Computed values

formula; symmetry; theory; mean density of states in a window of roughly ±0.4 eV centred on EF [states/eV per atom]
Ga3Mg5Sr2; Amm2; HSE12s; 0.453